{"compound": "cyclic adsorbate cyclo[CCCH2CH2CCCHCH] on a Ru(0001) slab", "method": "RPBE//rev-vdW-DF2", "remark": "the same calculation in rev-vdW-DF2 missed its lab check", "formation energy (against CH4(g) and H2(g)) [eV]": 10.34}
{"compound": "reaction 12 CoSi2(s) + Co(Me-amd)2(g) → Si3N4(s) + 13 CoSi(s) + 8 SiC(s) + 9 H2(g)", "system": "Me-amd: N,N'-dimethylacetamidinate", "method": "rev-vdW-DF2", "remark": "this method missed its lab check, putting depositions too far uphill", "electronic reaction energy [eV]": -10.96, "reaction free energy with each gas at 1 bar (200 °C) [eV]": -15.89, "reaction free energy with each gas at 1 bar (300 °C) [eV]": -16.53, "reaction free energy with each gas at 1 bar (400 °C) [eV]": -17.17}
{"compound": "gaseous Ga(C5Me5)", "system": "name: (pentamethylcyclopentadienyl)gallium", "method": "ωB97M-V//ωB97X-D3(BJ)", "C 2p share of the orbital emptied by vertical ionization [%]": 81, "H 1s share of the orbital emptied by vertical ionization [%]": 10, "Ga 4p share of the orbital emptied by vertical ionization [%]": 7, "root-mean-square radius of the orbital emptied by vertical ionization [Å]": 2.0}
{"compound": "breakdown of Al(CH3)ClI already adsorbed on Al/Sc-terminated Al3Sc(111) into AlClI* and CH3*", "method": "optB88-vdW//rev-vdW-DF2", "remark": "this method puts whole depositions too far uphill", "reaction energy (each species adsorbed separately) [eV]": 0.48}
{"compound": "Sc substituting for Al paired with O substituting for N at the 180° domain wall on (10-10) in wurtzite AlN", "system": "IDB* inversion domain boundary, zigzag, net defect charge +1e, x, y, z = (0.333, 0.667, 0) and (-0.333, 0.333, 0) in the nonpolar parent phase, one defect in every 185 Å² of boundary", "method": "r²SCAN+rVV10", "shortest bond of O (in its preferred domain) [Å]": 1.90, "Bader charge of O (in its preferred domain) [e]": -1.72}
{"compound": "gas-phase fragmentation of the NbFCl3⁻ anion to Cl⁻ and neutral NbFCl2", "method": "ωB97M-V//ωB97X-D3(BJ)", "remark": "not checked against measurements", "dissociation energy at 0 K [eV]": 2.82}
{"compound": "molybdenum disilicide (MoSi2)", "space_group": "I4/mmm", "system": "structure type C11b, tensile axis [001], superposed hydrostatic tension held at 2 GPa, other stresses relaxed, hydrostatic state taken as zero stress and strain", "method": "DFT (r2SCAN)", "remark": "past the first instability in r2SCAN", "shortest Mo-Si distance (among the unstrained crystal's neighbours, at the highest stress) [Å]": 2.63, "longest Mo-Si distance (among the unstrained crystal's neighbours, at the highest stress) [Å]": 3.20, "shortest Si-Si distance (among the unstrained crystal's neighbours, at the highest stress) [Å]": 2.82, "longest Si-Si distance (among the unstrained crystal's neighbours, at the highest stress) [Å]": 2.85}
{"compound": "SiO2 on polar-face GaN", "system": "O atom (bonded to 2 Si at 1.63 to 1.65 Å with an angle of 140°; 3.2 Å from the defect's centre; 2.3 Å into the amorphous SiO2 from the interface at the Ga face (0001) of GaN) at an O vacancy (charge 0; 4.4 Å into the amorphous SiO2 from the interface at the Ga face (0001) of GaN) in a stack", "method": "PBEsol ΔSCF on HSE06 geometries", "remark": "atoms' shifts narrowly missed their lab check; one small model of the interface", "core-level O 1s binding-energy shift (relative to the mean line inside the amorphous SiO2 without the defect) [eV]": -0.46, "initial-state part of the O 1s shift (relative to the mean line inside the amorphous SiO2 without the defect) [eV]": 0.06, "final-state (screening) part of the O 1s shift (relative to the mean line inside the amorphous SiO2 without the defect) [eV]": -0.52}
{"compound": "gas-phase dissociative electron attachment e⁻ + MoCpH2 → MoH2 + Cp⁻", "method": "CCSD(T)//ωB97X-D3(BJ)", "remark": "not checked against measurements", "thermochemical threshold energy at 0 K [eV]": 1.78}
{"compound": "the reaction SiH2CH3* → CH3* + SiH2* on Si-terminated TaSi2(10-12)", "method": "r²SCAN+rVV10//rev-vdW-DF2", "remark": "the same calculation in rev-vdW-DF2 missed its lab check", "activation barrier from the adsorbed reactant [eV]": 1.06}
{"compound": "wurtzite Al0.67Sc0.33N alloyed with Zn at 4.17% of the metal sites and O at 4.17% of the non-metal sites", "system": "zero stress, one Al30Sc16Zn2N46O2 special quasirandom structure (SQS), single-domain", "method": "DFT-LDA", "remark": "not checked against measurements", "piezoelectric constant e33 [C/m²]": 3.25, "piezoelectric constant e31 [C/m²]": -0.83, "piezoelectric constant e15 [C/m²]": -0.25, "piezoelectric constant e31,f of a clamped film [C/m²]": -3.45}
{"compound": "dimethylaluminum chloride on clean RuO2(110)", "system": "0.85 intact molecules per nm²", "method": "rev-vdW-DF2", "remark": "partly dissociated, with a bond stretched by over 18%; at best metastable, as a reacted form is lower in r2SCAN+rVV10", "shortest bond from adsorbate Cl to surface Ru [Å]": 2.37}